First-principles data

| formula | system | method | remark | result |
|---|---|---|---|---|
| CH<sub>2</sub>SiH<sub>3</sub>⁻(g) → SiH<sub>2</sub>CH<sub>2</sub>⁻(g) + H(g) | parent molecule: silylmethyl radical | ωB97M-V//ωB97X-D3(BJ) | not checked against measurements | dissociation energy at 0 K 3.29 eV |
| amorphous HfO<sub>2</sub> bearing 6.7 OH groups per square nanometer | adsorbed product of the step O-H* + Hf(NMe2)4 → O-Hf(NMe2)3* + HNMe2, adsorbed at an areal density of 0.84/nm² | r²SCAN on r²SCAN+rVV10 geometries | one small patch, and a learned potential made the glass; the product may have lower forms | shift of the vacuum level by the adsorbate (relative to the adsorbate-free surface) -0.01 eV |
| amorphous In-Ga-Zn-O (In:Ga:Zn = 3:1:1) | O atom (neighbours Ga at 1.88 Å (which has 4 O), In at 2.15 Å (3 O), In at 2.24 Å (5 O), In at 2.52 Å (6 O); 3.09 Å from the defect) at an O vacancy (charge +1; the missing O was bonded to 2 In and 1 Zn; nearest metals In at 1.5 Å, In at 2.5 Å, Zn at 2.7 Å, Ga at 3.2 Å and In at 3.5 Å) | LAK on r²SCAN geometries | a learned potential made the glass; this form is never the stable one in HSE06 | net s spin on the atom (in its PAW sphere) 0.005 electrons; net p spin on the atom (in its PAW sphere) 0.058 electrons |
| WCl6 adsorbed on bare anatase TiO2(101) | coverage 0.86 per nm², intact | HSE06-D3//r²SCAN+rVV10 | not checked against measurements; at best metastable, as a reacted form is lower in r2SCAN+rVV10 | adsorption energy (negative if bound) -1.03 eV |
| CoCl<sub>2</sub> on Co/Si-terminated CoSi(100) | - | rev-vdW-DF2 | - | zero-point energy change on adsorption 0.04 eV; net Bader charge on the adsorbate -0.94 e; work function change on adsorption (one adsorbate per 1.17 nm²) 0.44 eV; highest harmonic wavenumber of the adsorbate 316 cm-1 |
| gaseous AlMe(iBu) | name: isobutyl(methyl)aluminium | ωB97X-D3(BJ) | - | zero-point energy 4.261 eV |
| (CH<sub>3</sub>)<sub>3</sub>CNH<sub>2</sub>_ads → (CH<sub>3</sub>)<sub>3</sub>CNH_ads + H_ads on silicon-terminated Mo<sub>3</sub>Si(110) | - | harmonic transition-state theory on optB88-vdW//rev-vdW-DF2 | the same calculation in rev-vdW-DF2 missed its lab check on barriers | log10 of the forward rate constant in s⁻¹ (200 °C) 1.5; log10 of the forward rate constant in s⁻¹ (300 °C) 3.6; log10 of the forward rate constant in s⁻¹ (400 °C) 5.1; log10 of the backward rate constant in s⁻¹ (300 °C, per site at unit coverages) 3.9; log10 of the reaction probability per collision from the gas (300 °C) -3.2 |
| the reaction SiCl* → Cl* + Si* on Si-terminated MnP-type RhSi(011) (axes b < a < c) | - | optB88-vdW//rev-vdW-DF2 | the same calculation in rev-vdW-DF2 missed its lab check | activation barrier from the adsorbed reactant 0.40 eV |
| pristine (111) facet of Cu | ordered monolayer of the alcohol C12H26O (R-OH → RO* + ½ H2, R = dodecyl) | r²SCAN+rVV10 on rev-vdW-DF2 geometries | this kind of calculation missed its lab check | packing density with the lowest energy per molecule (out of 3.64, 4.55 and 5.21) 3.64 molecules/nm² |
| SiPh(OMe)3 adsorbed on bare α-MoO3(010) | adsorbed without dissociation, 0.77/nm² | r²SCAN+rVV10 | not checked against measurements | adsorption energy (negative if bound) -0.58 eV |
| bare, unpassivated (110) GaAs | Cl atom (bonded to Ga of the surface) of reacted SiH2Cl2 (split into ClH2Si (on As) and Cl (on Ga)), adsorbed at an areal density of 0.74/nm² | PBEsol ΔSCF on r²SCAN+rVV10 geometries | not checked against measurements; other products may be lower | core-level Cl 2p3/2 binding-energy shift (relative to Cl bonded to Si in gaseous SiH2Cl2) -3.54 eV |
| ZnSe | fluorine interstitial defect | r²SCAN with HSE06 band edges | a lower state may be missing; the host's gap may be too narrow | transition level above valence band (+1/-1) 0.31 eV; transition level below conduction band (+1/-1) 2.11 eV |
| 4H-SiC(0001), with one H on each top Si atom | band of the bend of SiH bonded to three C (8 modes per cell) at the reacting site after the step Si-H* + MoO2Cl2 → Si-MoO2Cl* + HCl, 1.0 nm² cell | GGA-PBEsol | the product may have lower forms; less sure, as it couples to atoms that were held | harmonic wavenumber (intensity-weighted mean) 743 cm-1 |
| substitutional N on the O site in amorphous In-Zn-O (In:Zn = 1:5) | O position with first-shell Zn at 2.00, 2.11 Å and In at 2.15, 2.21 Å in the undefected host, E<sub>F</sub> at the CB minimum, (1/2)N<sub>2</sub> and (1/2)O<sub>2</sub> as energy references | HSE | a learned potential made the glass; not checked against measurements, and a related check on crystals missed; a single hole may be bound too weakly; one site in one model | formation energy (charge 0) 4.72 eV |
| fcc Al Σ5 (430)/(100)[001] ATGB | - | RPBE | the same calculation in r2SCAN missed its lab check | grain boundary energy 0.509 J/m² |
| amorphous SiO2 with 4.1 OH per nm² | reaction O-H* + Si(nPr)Cl3 → O-SiCl3* + C3H8 (first ligand exchange), 1.45 nm² cell | RPBE//r²SCAN+rVV10 | not checked against measurements; one patch of a glass that a learned potential made | adsorption energy before reaction (negative if bound) 0.44 eV; reaction energy (from the separated reactants to the separated products) -0.86 eV; reaction energy (from the separated reactants to the adsorbed products, before desorption) -0.65 eV; desorption energy of the gaseous product -0.20 eV |